{"formula": "Sr4Ag4TeS3Br4", "sg": "I4mm", "xc": "PET-OMAD-S (machine-learned potential)", "remark": "doubtful: the cell and its end members may not have kept one structure", "excess enthalpy over a mechanical mixture of P4/nmm SrAgTeBr and P4/nmm SrAgSBr [meV per atom]": 1.817}